{"formula": "BiFPbS2", "sg": "No. 129", "xc": "r2SCAN+rVV10", "energy above the convex hull [meV atom⁻¹]": 5, "cohesive energy E_c [eV atom⁻¹]": 3.68, "ρ [g/cm^3]": 7.38, "formation energy E_f calculated with spin–orbit coupling (SOC) [eV atom⁻¹]": -1.015}
{"formula": "CrNiSb2", "sg": "No. 164", "xc": "r²SCAN", "ρλ along the worst axis [×10⁻¹⁶ Ω m²]": 29.0}
{"formula": "KO25P6Si2Ti3", "sg": "No. 163", "xc": "r2SCAN+U", "V_zz(P) [×10²¹ V/m²]": 4.03, "electric field gradient asymmetry η at the phosphorus nucleus": 0.19}
{"formula": "BiTeTi3", "sg": "No. 11", "xc": "r²SCAN", "total magnetic moment per atom [μ_B/atom]": 0.00}
{"formula": "BiNiO6Te", "sg": "No. 163", "xc": "r2SCAN+U", "ρ [g/cm^3]": 7.24}
{"formula": "As3GeRh6Sr", "sg": "No. 187", "xc": "r²SCAN", "Drude plasma energy ħΩ_p [eV]": 3.05, "Fermi-surface rms average of v_F [×10⁵ m/s]": 3.52, "interconnect figure of merit ρλ [×10⁻¹⁶ Ω m²]": 20.0, "smallest principal plasma frequency [eV]": 2.95, "Drude plasma energy (maximum over directions) [eV]": 3.11, "electrical resistivity times electron mean free path (ρ·λ) for transport along the best axis [×10⁻¹⁶ Ω m²]": 19.4}
{"formula": "Al20FeU2", "sg": "No. 121", "xc": "r²SCAN", "U 6d projected DOS at the Fermi level (states/eV per U atom)": 0.41, "U 5f projected DOS at the Fermi level (states/eV per U atom)": 1.60, "Fe 3d projected DOS at the Fermi level (states/eV per Fe atom)": 0.77, "Al 3p projected DOS at the Fermi level (states/eV per Al atom)": 0.20}
{"formula": "B2Fe3O6", "sg": "No. 58", "xc": "HSE", "calculated energy gap [eV]": 3.16}
{"formula": "B2Ru5ScTa2", "sg": "No. 65", "xc": "r²SCAN", "imaginary part of the interband dielectric function at 0.5 eV": 18, "imaginary part of the interband dielectric function at 0.75 eV": 9.4, "imaginary part of the interband dielectric function at 1 eV": 12, "imaginary part of the interband dielectric function at 1.25 eV": 15, "imaginary part of the interband dielectric function at 1.5 eV": 19, "imaginary part of the interband dielectric function at 2 eV": 27}
{"formula": "La3Rh7Sn2", "sg": "No. 166", "xc": "r²SCAN", "ρλ along the worst axis [×10⁻¹⁶ Ω m²]": 21.2}
{"formula": "O14P4TlV2", "sg": "No. 2", "xc": "r2SCAN+U", "effective density of states at the valence band edge at 300 K [cm⁻³]": 1.7e+20, "splitting between the top valence band and the next same-spin band [eV]": 0.04, "magnitude of the VBM offset between spin channels [eV]": 1.14}
{"formula": "STeZn2", "sg": "No. 8", "xc": "r²SCAN", "stiffness matrix element C11 [GPa]": 115, "stiffness matrix element C12 [GPa]": 30.3, "stiffness matrix element C13 [GPa]": 39.9, "stiffness matrix element C22 [GPa]": 108, "stiffness matrix element C23 [GPa]": 44.8, "stiffness matrix element C33 [GPa]": 98.0}